BaMg(CO3)2 (space group R-3c) by DFT-r2SCAN => band center of the strongest IR absorption 1447 cm-1, IR intensity of the most intense mode 5029 km/mol, combined IR intensity of all vibrational modes 7009 km/mol, highest polar longitudinal optical phonon frequency 1575 cm-1